Crystal, Space group, System, Functional, Remark, Result
Au, Fm-3m, "interstitial F, most stable site, F next to 4 Au, F taken from F2 gas", r2SCAN+rVV10 on rescaled r2SCAN geometries, not checked against measurements, solution energy without ZPE correction -0.16 eV; solution energy with zero-point vibrational energy (ZPVE) evaluated at the r2SCAN level -0.14 eV
Ni₂Al₃, "P3̄m1, trigonal", "freestanding (101̄0) thin film (t = 1.11 nm), 10 atomic layers, Al-terminated on both sides, T = 300 K, transport along [0001]", PBEsol on rescaled r2SCAN geometries, not checked against measurements, ballistic electrical conductance per unit transverse length 5.09 G₀/nm; area-normalized ballistic conductance 0.356 ×10¹⁵ S/m²; bulk-normalized ballistic conductance per area 0.770; ratio of electrical conductivity to that of the bulk for a common constant relaxation time 0.628
V_PH complex close to the Al₂O₃/InP(001) (In-terminated) interface, -, "interface 1 (cation-terminated upper (001) face of InP under Al₂O₃), 2.0 Å into InP", hybrid DFT (HSE06), one site in one model; the passivant doesn't stay bonded at the defect; its depth differs with its charge, "spin-only total magnetic moment of the supercell, charge state +2 0.00 μ_B; shortest bond distance from the H atom, to a neighbouring O, charge state +2 0.979 Å; IAO charge of the H atom, charge state +2 0.38 e"
"hydroxylated α-cristobalite SiO₂(101) (single silanols, 4.9 OH/nm²)", -, "band of the C-C stretch of CH bonded to two C and Hf (mixed with the bend of CH bonded to two C and Hf; C-C stretch of CH3 bonded to C; the highest in wavenumber of 3 such; 2 modes per cell) at the reacting site after the step O-H* + Hf(MeCp)2Me(OMe) → O-Hf(MeCp)2Me* + MeOH, slab model with a cell area of 1.6 nm²", DFT-PBEsol, "not checked against measurements; the product may have lower forms; rough, from few k-points", IR intensity per cell summed over both in-plane directions 28 km/mol
A-La₂O₃, -, "Si at the La position next to Zr at the La position, charge +1, spin 1/2, about Cs symmetry, nucleus: La with 7 O at 2.37 to 2.72 Å, 5.76 Å from the atom with the most spin, mean of 2 alike", PBEsol on HSE06 geometries, hardly checked against measurements for such a metal; this charge is never the stable one; the isotropic part lacks core polarization, isotropic part of the ¹³⁹La hyperfine tensor 10.5 MHz; anisotropic ¹³⁹La hyperfine coupling constant b (A∥ = a + 2b) 0.27 MHz
CH₃NH₂ on the Al/Ru-terminated (110) surface of RuAl, -, -, detailed balance with unit sticking on RPBE//rev-vdW-DF2, the same calculation in rev-vdW-DF2 missed its lab check on binding energies, log10 of the thermal desorption rate constant k_des in s⁻¹ at 200 °C 10.9; log10 of the thermal desorption rate constant k_des in s⁻¹ at 300 °C 11.8; log10 of the thermal desorption rate constant k_des in s⁻¹ at 400 °C 12.4
hydroxylated (1̄11) face of monoclinic-phase HfO₂ with singly coordinated OH at 2.3 nm⁻² and bridging OH at 2.3 nm⁻², -, "band of the bend of OH bonded to two Hf (the lower in wavenumber of 2 such; 2 modes per cell) at the reacting site before the step O-H* + MoF6 → O-MoF5* + HF, slab model with a cell area of 1.3 nm²", r2SCAN+rVV10, "such values missed their lab check in r2SCAN+rVV10; other bonds also changed, which the equation doesn't show", lowest harmonic normal-mode frequency within the band 925 cm⁻¹; highest harmonic frequency in the band 946 cm⁻¹
gas-phase oxidative addition Ru(cymene) + H2S → RuH(cymene)(SH), -, cymene: p-cymene, ωB97X-D3(BJ) (ωB97X-V for some structures), -, ΔS_rxn at 298 K and 1 bar -173.8 J/(mol K); zero-point energy correction to the reaction enthalpy 13.6 kJ/mol